DFT results

TaSi2 [P6222], Cl at a vacancy trap on the Si sublattice | PBEsol on rescaled r2SCAN geometries (remark: not checked against measurements) | log₁₀(N_vac/N_host) for a trapped Cl fraction of 0.5 at T = 100 °C: -79.3 | log₁₀(N_vac/N_host) for a trapped Cl fraction of 0.5 at T = 400 °C: -43.9 | log₁₀(N_vac/N_host) for a trapped Cl fraction of 0.5 at T = 800 °C: -27.6